Calculated properties

Crystal; System; Functional; Remark; Result
diamond(111), with one H on each top C atom, after replacing 9.1 H per nm² by Cl; 0.88 nm² cell; r2SCAN+rVV10; -; "mean Bader charge per added chlorine atom bonded to 1 C -0.25 e; mean bonded Cl-C interatomic distance, added Cl attached to 1 C 1.840 Å"
I/Si(100), coverage 6.8 I nm⁻², adsorbed on the clean p(2×2) buckled-dimer reconstruction; 1.18 nm² supercell; r2SCAN+rVV10; -; "mean Bader charge per added iodine atom bonded to 1 Si -0.52 e; mean bonded I-Si interatomic distance, added I attached to 1 Si 2.455 Å"
initially clean rutile TiO2(110) with 7.8 adsorbed HBr molecules per nm²; 1.15 nm² supercell; r2SCAN+rVV10; "a rebuilt layer, which a real surface needn't reach; sensitive to the slab's thickness"; mean Bader charge per added bromine atom bonded to 1 Ti -0.50 e